1. Fe$_4$Ni$_5$Pt$_3$ in No. 6: HISS (remark: doubtful: the cells may be in different spin or electronic states, so their differences needn't come from the stated change) density of states within about 0.4 eV of the Fermi level 0.198 states/eV per atom, spin polarisation near the Fermi level -28.34 %, largest spin moment on one atom 3.547 μB
2. HfTi2N4 in Cmcm: PBEsol density of states within about 0.4 eV of the Fermi level 0.097 states/eV per atom
3. Al$_3$La$_2$Pd$_4$Zn in No. 21, barium dopant on a lanthanum site (Ba$_{\mathrm{La}}$), on 1 of 8 sublattice sites: vdW-DF2 density of states within about 0.4 eV of the Fermi level 0.679 states/eV per atom
4. HfN$_2$Ti in No. 194, neutral missing hafnium atom (V$_{\mathrm{Hf}}$), 32-atom simulation cell: WC density of states within about 0.4 eV of the Fermi level 0.323 states/eV per atom
5. Al$_8$C$_3$N$_4$ in No. 166, oxygen dopant on a nitrogen site (O$_{\mathrm{N}}$) (site 2 of 2), on 1 of 12 sublattice sites: OFR2 density of states within about 0.4 eV of the Fermi level 0.096 states/eV per atom
6. BCaFe in No. 129, neutral calcium interstitial (Ca$_{\mathrm{i}}$), 24-atom simulation cell: r2SCAN density of states within about 0.4 eV of the Fermi level 0.540 states/eV per atom, spin polarisation near the Fermi level -35.12 %, net spin moment of the cell 6.696 μB, largest spin moment on one atom 1.091 μB
7. NbRh$_2$Ru$_4$Ta in No. 123, titanium dopant on a niobium site (Ti$_{\mathrm{Nb}}$), on 1 of 4 sublattice sites: r2SCAN+rVV10 density of states within about 0.4 eV of the Fermi level 0.939 states/eV per atom
8. Pd$_9$PtZn$_2$ in No. 123, silver dopant on a palladium site (Ag$_{\mathrm{Pd}}$) (site 1 of 4), on 1 of 36 sublattice sites: r2SCAN+SOC density of states within about 0.4 eV of the Fermi level 0.970 states/eV per atom
9. NbMo2N3 in P6322: HSE06 density of states within about 0.4 eV of the Fermi level 0.368 states/eV per atom
10. Ag$_3$Pd$_2$Pt in No. 164, neutral silver antisite on the platinum site (Ag$_{\mathrm{Pt}}$), 36-atom simulation cell: r2SCAN-L density of states within about 0.4 eV of the Fermi level 0.585 states/eV per atom
11. PdPt$_2$Ti$_2$ in No. 127, iridium dopant on a platinum site (Ir$_{\mathrm{Pt}}$), on 1 of 12 sublattice sites: HSEsol density of states within about 0.4 eV of the Fermi level 0.349 states/eV per atom
12. Al$_2$Co$_2$IrPtTi$_2$ in No. 115: r2SCAN density of states within about 0.4 eV of the Fermi level 0.296 states/eV per atom, spin polarisation near the Fermi level 94.28 %, largest spin moment on one atom 1.524 μB
13. AgCuLi$_4$ in No. 38: HISS density of states within about 0.4 eV of the Fermi level 0.286 states/eV per atom
14. CoFe$_4$Ni$_{11}$ in No. 12, neutral nickel antisite on the iron site (Ni$_{\mathrm{Fe}}$) (next to 1 Co and 11 Ni), 48-atom simulation cell: r2SCAN density of states within about 0.4 eV of the Fermi level 0.615 states/eV per atom, spin polarisation near the Fermi level -57.14 %, net spin moment of the cell 62.94 μB, largest spin moment on one atom 3.189 μB
15. AgAl$_5$Ni$_4$ in No. 123, neutral missing silver atom (V$_{\mathrm{Ag}}$), 40-atom simulation cell: r2SCAN density of states within about 0.4 eV of the Fermi level 0.363 states/eV per atom
16. CaP$_4$Y$_2$Zr in No. 10, titanium dopant on a zirconium site (Ti$_{\mathrm{Zr}}$), on 1 of 4 sublattice sites: r2SCAN density of states within about 0.4 eV of the Fermi level 0.147 states/eV per atom